Computed values

diamond cubic Si (#227) by PBEsol -> lattice constant a 5.440 Å; vs experiment: a = 5.431 Å (α, cF8, 298 K)
ordered AlSe0.5S0.5 (#160) by PBE+D3(BJ) -> lattice constant a 3.637 Å, lattice constant c 47.96 Å
InAlSb2 (P3m1), Se substituting for Sb (site 3 of 6), 1 in 18 by PBEsol -> lattice constant a 4.492 Å, lattice constant c 21.89 Å, mean distance from the doped site to its 4 nearest neighbours 2.747 Å, change in volume per atom 0.050 %
TiRuO3 (R3c) by PBE -> lattice constant a 4.873 Å, lattice constant c 15.16 Å, density 6.294 g/cm³, mean distance to the nearest neighbour 1.981 Å, mean distance from Ru to its 6 nearest neighbours 2.074 Å
GeSiO4 (P21), P substituting for O (site 1 of 4), 1 in 16 by PBEsol -> lattice constant a 5.204 Å, lattice constant b 5.070 Å, lattice constant c 7.133 Å, mean distance from the doped site to its 2 nearest neighbours 2.246 Å, change in volume per atom 6.367 %
AsGa2N (#160), point defect C_N, 1 of 7 replaced by PBEsol -> lattice constant a 3.545 Å, lattice constant c 18.24 Å, mean distance from the doped site to its 4 nearest neighbours 2.045 Å, change in volume per atom -0.579 %
Bi2FeAlO6 (R3) by r2SCAN (remark: not the ground state) -> lattice constant a 5.483 Å, lattice constant c 13.63 Å
H2MgO2, atomically thin sheet by PBEsol -> lattice constant a 3.137 Å, height between the outermost atoms 3.996 Å
MoS4Ta (#187), point defect As_S (next to 3 Ta), 1 of 16 replaced by PBE+D3(BJ) -> lattice constant a 3.219 Å, lattice constant c 12.11 Å, mean distance from the doped site to its 3 nearest neighbours 2.639 Å, change in volume per atom 0.259 %
Ga2AlNP2 (P3m1) by PBEsol -> lattice constant a 3.640 Å, lattice constant c 9.003 Å, density 3.897 g/cm³, mean distance to the nearest neighbour 2.157 Å, shortest distance between two atoms 1.951 Å
beta-NNbO, point defect Cl_O, 1 of 8 replaced by PBEsol -> lattice constant a 5.064 Å, lattice constant b 5.045 Å, lattice constant c 5.249 Å, mean distance from the doped site to its 3 nearest neighbours 2.380 Å, change in volume per atom 4.040 %
HfS7Se3Sn4 (#1), point defect Te_Se (site 1 of 3), 1 of 6 replaced by PBE+D3(BJ) -> lattice constant a 3.715 Å, lattice constant b 8.689 Å, lattice constant c 11.60 Å, mean distance from the doped site to its 3 nearest neighbours 2.881 Å, change in volume per atom 1.375 %
CuGa4Ru (#47) by LDA -> lattice constant a 3.146 Å, lattice constant b 4.339 Å, lattice constant c 6.562 Å
ordered Sn0.5Ge1.5SiN4 (#6), point defect Al_Ge (site 1 of 3), doped with 16.7% aluminum by PBEsol -> lattice constant a 8.018 Å, lattice constant b 3.083 Å, lattice constant c 8.110 Å, mean distance from the doped site to its 4 nearest neighbours 1.886 Å, change in volume per atom 0.740 %
Sn2Si3 (R3m), P substituting for Si (site 4 of 6), 5.56% P by PBEsol -> lattice constant a 4.129 Å, lattice constant c 51.12 Å, mean distance from the doped site to its 4 nearest neighbours 2.509 Å, change in volume per atom -0.340 %
Cd4S3Se3Zn2 (#156), point defect Br_S (next to 1 Cd and 3 Zn), 1 of 9 replaced by r2SCAN -> lattice constant a 4.175 Å, lattice constant c 20.52 Å, mean distance from the doped site to its 4 nearest neighbours 2.861 Å, change in volume per atom 2.916 %
AsCsFe2Si (#107), point defect Rb_Cs, 1 of 5 replaced by PBEsol -> lattice constant a 3.656 Å, lattice constant c 15.39 Å, mean distance from the doped site to its 12 nearest neighbours 3.584 Å, change in volume per atom -0.886 %
AlInMgO4 (#74), point defect Ge_Al, 1 of 4 replaced by PBEsol -> lattice constant a 5.978 Å, lattice constant b 6.173 Å, lattice constant c 8.663 Å, mean distance from the doped site to its 6 nearest neighbours 2.044 Å, change in volume per atom 2.452 %
PdPtSe2Te2 (#6) by PBE -> lattice constant a 5.086 Å, lattice constant b 3.956 Å, lattice constant c 6.864 Å
rhombohedral BiFeO3 (R3c), Ti substituting for Fe, 1 in 6 by PBEsol -> lattice constant a 5.564 Å, lattice constant c 13.66 Å, mean distance from the doped site to its 6 nearest neighbours 1.983 Å, change in volume per atom 0.863 %
Mg3Au (P63/mmc), Ga substituting for Au, 1 in 8 by PBE -> lattice constant a 4.714 Å, lattice constant c 8.527 Å, mean distance from the doped site to its 11 nearest neighbours 2.976 Å, change in volume per atom 0.312 %
layered LiO2Ti, point defect Zn_Li, 1 of 7 replaced by PBEsol -> lattice constant a 2.883 Å, lattice constant c 14.95 Å, mean distance from the doped site to its 6 nearest neighbours 2.095 Å, change in volume per atom 1.276 %
CoNiSi4 (#12) by PBEsol -> lattice constant a 12.54 Å, lattice constant b 3.778 Å, lattice constant c 6.550 Å, density 5.002 g/cm³, mean distance to the nearest neighbour 2.298 Å, β of the conventional cell 100.1 °
Ge4NbTi (#22) by PBE -> lattice constant a 5.057 Å, lattice constant b 8.709 Å, lattice constant c 8.888 Å, density 7.319 g/cm³, mean distance to the nearest neighbour 2.651 Å, shortest distance between two atoms 2.644 Å